{"formula": "HfTiS4", "sg": "P2/m", "case": "sheet, 2 layers", "xc": "PBEsol", "remark": "doubtful", "electron band mass [m_0]": 0.50}
{"formula": "InAl3As4", "sg": "I4/mmm", "xc": "MACE-MPA-0 (machine-learned potential)", "V/N [A^3/atom]": 19.8}
{"formula": "AlVC2", "sg": "P63mc", "case": "(10-10) slab, 11.4 Å film", "xc": "PBEsol", "mean NN distance [Å]": 1.923, "slab thickness between the outermost nuclei [Å]": 10.09, "shortest interatomic distance [Å]": 1.839}
{"formula": "TaNbC2", "sg": "P4/mmm", "xc": "rev-vdW-DF2", "electronic DOS in a window of about ±0.4 eV centered on the Fermi energy [states/eV per atom]": 0.343}
{"formula": "Sn3CSi12", "sg": "I-4m2", "xc": "GFN1-xTB (tight binding)", "V/N [A^3/atom]": 21.6}
{"formula": "SnSi5C6", "sg": "P3m1", "case": "neutral C vacancy (site 3 of 6), 48-atom cell, from the pure elements", "xc": "PBEsol", "E_form [eV]": 3.72}
{"formula": "ZrHg3", "sg": "Pm-3m", "case": "tin replacing zirconium, 1 in 8", "xc": "PBEsol", "electronic DOS in a window of about ±0.4 eV centered on the Fermi energy [states/eV per atom]": 0.643}
{"formula": "W3MoS4Te4", "sg": "P3m1", "case": "neutral S-on-W antisite (site 2 of 3), 36-atom cell", "xc": "r2SCAN", "remark": "doubtful", "net spin magnetic moment per cell [μB]": 0.478, "largest local magnetic moment (spin contribution) [μB]": 0.132}
{"formula": "In", "case": "thin film exposing the (110) face, about 13 Å thick, with Ta for the outermost In", "xc": "r2SCAN", "electronic DOS in a window of about ±0.2 eV centered on the Fermi energy [states/eV per atom]": 1.644}
{"formula": "NbN", "case": "thin film exposing the (11-20) face, about 9 Å thick, with Sc for the outermost Nb", "xc": "PBE", "electronic DOS in a window of about ±0.2 eV centered on the Fermi energy [states/eV per atom]": 0.409}
{"formula": "Ca2SbBr", "sg": "P-6m2", "xc": "PBEsol", "V/N [A^3/atom]": 36.6}
{"formula": "CaCo2P2", "sg": "I4/mmm", "xc": "PBEsol", "V/N [A^3/atom]": 13.6}